First-principles data

| crystal | space group | system | theory | remark | result |
|---|---|---|---|---|---|
| ordered Sc0.125Al0.875N | Cm, no. 8 | interstitial C, chemically ordered alloy | DD-RSH-CAM | a lower state may be missing; this method missed its lab check on levels | luminescence band width at 300 K for capture of a hole by the defect with charge 0 0.86 eV |
| α-AlF3 | - | interstitial Ni | DD-RSH-CAM | a lower state may be missing; this method missed its lab check on levels | luminescence band width at 300 K for capture of a hole by the defect with charge +1 0.86 eV |
| rutile (TiO2) | - | F-on-O substitution | DD-RSH-CAM | this method missed its lab check on levels | luminescence band width at 300 K for capture of a hole by the defect with charge 0 0.77 eV |
| cubic AlP | - | interstitial C | DD-RSH-CAM | a lower state may be missing; this method missed its lab check on levels | free-to-bound emission linewidth at 300 K (electron capture in charge state +1) 0.39 eV |
| cristobalite-like GeSe2 | I-42d | Sb on Ge's site | DD-RSH-CAM | a charge may not be stable; this method missed its lab check on levels | free-to-bound emission linewidth at 300 K (electron capture in charge state +1) 0.44 eV |
| YAl3N4 | Cm, no. 8 | W-on-Al substitution, ordered alloy, Wyckoff position 2a, coordinated by 4 N at an average distance of 1.96 Å | DD-RSH-CAM | - | luminescence band width at 300 K for capture of a hole by the defect with charge +2 0.63 eV |
| baddeleyite-type HfO2 | - | interstitial Ni | HSE06 | a lower state may be missing; this method missed its lab check on levels | free-to-bound emission linewidth at 300 K (electron capture in charge state +2) 0.80 eV |
| InAl7N8 | Cm | Au on Al's site, an ordered alloy, on the 4b site with 4 N neighbours at a mean 1.90 Å | DD-RSH-CAM | a lower state may be missing | free-to-bound emission linewidth at 300 K (electron capture in charge state 0) 0.48 eV |
| tetragonal PbTiO3 | P4mm | interstitial Si | HSE06 | a lower state may be missing; this method missed its lab check on levels | luminescence band width at 300 K for capture of a hole by the defect with charge +3 0.60 eV |
| A-type La2O3 | - | Se-on-O substitution, 1a site, nearest neighbours 6 La + 6 O, d_avg = 2.94 Å | DD-RSH-CAM | not converged with the cell's size | luminescence band width at 300 K for capture of a hole by the defect with charge -1 0.62 eV |
| cubic Sc2O3 | Ia-3 | interstitial Cl | DD-RSH-CAM | a lower state may be missing; a charge may not be stable; this method missed its lab check on levels | free-to-bound emission linewidth at 300 K (electron capture in charge state 0) 0.84 eV |
| tetragonal BaTiO3 | P4mm, no. 99 | interstitial Cu | HSE06 | the perfect host is probably unstable at 0 K; a lower state may be missing; this method missed its lab check on levels | free-to-bound emission linewidth at 300 K (electron capture in charge state +3) 0.72 eV |
| B-Nb2O5 | C2/c, no. 15 | Ru-on-Nb substitution | HSE06 | - | luminescence band width at 300 K for capture of a hole by the defect with charge -1 0.62 eV |
| wurtzite BeO | P63mc | C on O's site | DD-RSH-CAM | - | free-to-bound emission linewidth at 300 K (electron capture in charge state 0) 0.99 eV |
| GaSb-I | - | interstitial Ta | HSE06 | an unsure finite-size correction; a lower state may be missing; this method missed its lab check on levels | luminescence band width at 300 K for capture of a hole by the defect with charge +1 0.24 eV |
| cubic Y2O3 | Ia-3, no. 206 | interstitial Ag | DD-RSH-CAM | a lower state may be missing; the carriers may be the host's own; this method missed its lab check on levels | free-to-bound emission linewidth at 300 K (electron capture in charge state +2) 0.74 eV |
| diamond (C) | - | Ni on a lattice site | HSE06 | this method missed its lab check on levels | free-to-bound emission linewidth at 300 K (electron capture in charge state +1) 0.40 eV |
| beta-Ga2O3 | C2/m, no. 12 | Re-on-Ga substitution, 4i lattice site, nearest-neighbour shell of 6 O atoms, mean separation 2.00 Å | HSE06 | - | free-to-bound emission linewidth at 300 K (electron capture in charge state +2) 0.72 eV |
| zinc-blende AlAs | F-43m | Ge on As's site | HSE06 | not checked against measurements | free-to-bound emission linewidth at 300 K (electron capture in charge state 0) 0.34 eV |
| 2H-MoSe2 | P63/mmc | Br on Se's site | HSE06 | this method missed its lab check on levels | luminescence band width at 300 K for capture of a hole by the defect with charge 0 0.21 eV |
| 3C-SiC | F-43m, no. 216 | Ir-on-Si substitution | DD-RSH-CAM | - | luminescence band width at 300 K for capture of a hole by the defect with charge 0 0.37 eV |
| ordered Ge0.25Si0.75 | P-4m2, no. 115 | H-on-Ge substitution, chemically ordered alloy | DD-RSH-CAM | may be too deep; this method missed its lab check on levels | luminescence band width at 300 K for capture of a hole by the defect with charge -1 0.27 eV |
| tetragonal ZrO2 | - | W-on-Zr substitution | HSE06 | - | luminescence band width at 300 K for capture of a hole by the defect with charge +1 0.74 eV |
| ordered ZnSe0.25S0.75 | P-43m, no. 215 | Sb-on-Se substitution, chemically ordered alloy | DD-RSH-CAM | this method missed its lab check on levels | free-to-bound emission linewidth at 300 K (electron capture in charge state 0) 0.38 eV |